Computed values

formula & space group & case & measured & theory & remark & surface energy γ [J/m2] \\
\hline
alpha-Ti & P63/mmc & (20-21) surface & Ti (P63/mmc): mean surface energy = 1.7 J/m² & DFT (r2SCAN) & - & 2.21 \\
tetragonal Be1 Mg1 Se2 & I-42d & (110) slab & - & r²SCAN+rVV10 & - & 0.63 \\
trigonal F3 O3 Se1 Ta1 & P3 & (10-11) slab & - & r²SCAN+rVV10 & may be polar & 0.61 \\
rhombohedral Al3 O6 Ru1 & R32 & (0001) slab & - & DFT (r2SCAN) & - & 1.63 \\